orthorhombic CdSnAsP in I212121 was studied in HSE (remark: doubtful: it includes the strain energy of another functional's geometry), where its ΔH_mix relative to CdSnAs2 (I-42d) and CdSnP2 (I-42d) equals 4.972 meV atom⁻¹.